Calculated properties

- Na2PtH6 (space group Fm-3m), (111) surface, 12.5 Å film: DFT-PBEsol electron affinity 2.12 eV
- ordered InAs$_{0.5}$Sb$_{0.5}$(100) (space group No. 31), d$_{slab}$ = 9.1 Å: rev-vdW-DF2 electron affinity 4.23 eV
- ZrSnS$_{4}$ (space group No. 10), 2D sheet, thickness of 2 layers: DFT-r2SCAN electron affinity 6.35 eV
- InAlO$_{3}$(10$\bar{1}$0) (space group No. 194), d$_{slab}$ = 8.5 Å: DFT-r2SCAN electron affinity 3.93 eV